Computed values

- SiH2Cl2 adsorbed on bare Mo(110), coverage 0.89 per nm², intact: r2SCAN+rVV10 (remark: at best metastable, as a reacted form is lower in r2SCAN+rVV10) d_min(Si_ads-Mo_surf) 2.49 Å, d_min(Cl_ads-Mo_surf) 2.59 Å, d_min(H_ads-Mo_surf) 1.82 Å, largest-magnitude change in Si-H bond length on adsorption (signed) 0.246 Å, largest-magnitude change in Si-Cl bond length on adsorption (signed) 0.218 Å